Calculations on a substitutional Cu impurity at the Zn site in zinc aluminum selenide ZnAl$_{2}$Se$_{4}$ (space group P$\bar{4}$2m) (1-in-8 replacement) with PBEsol yield a total spin magnetic moment of the cell of 0.999 μ_B and a largest atomic spin magnetic moment of 0.224 μ_B.
Calculations on a substitutional As impurity at the S site (site 5 of 8) in ordered Hg$_{0.25}$Zn$_{0.75}$S (space group Pm) (1-in-16 replacement) with r²SCAN (remark: doubtful: the moment doesn't fit the electron count, so bands are partly filled on this k-mesh) yield a total spin magnetic moment of the cell of 0.539 μ_B and a largest atomic spin magnetic moment of 0.143 μ_B.
With PBEsol, we obtain for a substitutional Br impurity at the Se site (site 2 of 2) in calcium manganese selenide Ca$_{5}$MnSe$_{6}$ (space group C2/m) (1-in-18 replacement) a total spin magnetic moment of the cell of 14 μ_B and a largest atomic spin magnetic moment of 4.387 μ_B.
Calculations on Ni substituting for Ta in ferroelectric LiTaO3 (space group R3c) (1 in 8) with TASK yield a total spin magnetic moment of the cell of 0.963 μ_B and a largest atomic spin magnetic moment of 0.248 μ_B.
With WC, we obtain for Lu substituting for Zr in AgFeZr2F11 (space group C2/m) (1 in 4) a total spin magnetic moment of the cell of 9 μ_B and a largest atomic spin magnetic moment of 3.962 μ_B.
With r²SCAN, we obtain for a substitutional Sn impurity at the Sb site in ordered ZnSiAs$_{1.5}$Sb$_{0.5}$ (space group C2) (1-in-4 replacement) (remark: doubtful) a total spin magnetic moment of the cell of 0.219 μ_B and a largest atomic spin magnetic moment of 0.057 μ_B.
Calculations on neutral Ba_Bi in BaAgBiS3 (space group P21/m, No. 11) (calculated in a cell of 24 atoms) with PBEsol (remark: doubtful) yield a total spin magnetic moment of the cell of 0.249 μ_B and a largest atomic spin magnetic moment of 0.040 μ_B.
With LDA, we obtain for a substitutional Ge impurity at the Bi site (site 2 of 2) in yttrium bismuth oxide Y$_{3}$BiO$_{6}$ (space group R$\bar{3}$) (1-in-4 replacement) a total spin magnetic moment of the cell of 1 μ_B and a largest atomic spin magnetic moment of 0.422 μ_B.